## rhombohedral Ti6NbN7 [R-3m]
PBE results
average DOS within approximately ±0.4 eV of the Fermi level: 0.434 states/eV per atom
modulus of rigidity (Hill average): 180.3 GPa
Hill-averaged Young's modulus: 445.6 GPa
elastic stiffness c11: 509.9 GPa
elastic stiffness c12: 148.9 GPa
elastic stiffness c13: 181.8 GPa

## CoNi4Si10 [I4/m], +2% biaxial strain in the (001) plane, other dimensions held
LDA results
average DOS within approximately ±0.4 eV of the Fermi level: 0.255 states/eV per atom